DFT results

gaseous PH2Br by PBE0-D3(BJ) → dipole moment of the molecule, μ 1.38 D, orbital energy of the HOMO -7.57 eV, calculated HOMO-LUMO energy gap 6.04 eV, E_ZPVE 47.4 kJ/mol, standard absolute molar entropy, 298 K 268 J/(mol K), calculated harmonic wavenumber of the strongest IR absorption band 2404 cm⁻¹
(111) surface of silicon with one H atop every top-layer Si atom, etch step (*Si)Si(OH)3 + OH(g) → *Si• + Si(OH)4(g) (OH• breaking the last Si-Si back bond; once the site has reacted with 2 H2O), cell area 1.15 nm² by RPBE//r2SCAN+rVV10 (remark: r2SCAN+rVV10 missed its lab check on barriers; its electronic state is in doubt; no saddle was found; semilocal DFT tends to lower or remove radicals' barriers) → overall energy barrier, desorption included (largest energy rise from any state to any later state) 0.00 eV